## Li4MoO5 (P-1), hydrogen atom occupying an oxygen lattice site (H_O) (site 2 of 5), 1 in 20
DFT-HSE06 results
ΔE_sub: 3.56 eV

## M'-type lutetium tantalate, gold atom occupying a tantalum lattice site (Au_Ta), 1 in 4
DFT-PBEsol results
ΔE_sub: 11.46 eV